Calculated properties

r2SCAN meta-GGA run on Ti₂CrSi₆ (space group C222) finished: plasma frequency = 3.32 eV, rms Fermi velocity = 4.04 ×10⁵ m/s, resistivity times mean free path = 20.5 ×10⁻¹⁶ Ω m², lowest plasma frequency = 3.14 eV, highest plasma frequency = 3.42 eV, resistivity times mean free path along best axis = 17.4 ×10⁻¹⁶ Ω m²
r2SCAN meta-GGA run on Cs₂AgSc₃F₁₂ (space group R3̄m) finished: formation energy = -3.66 eV/atom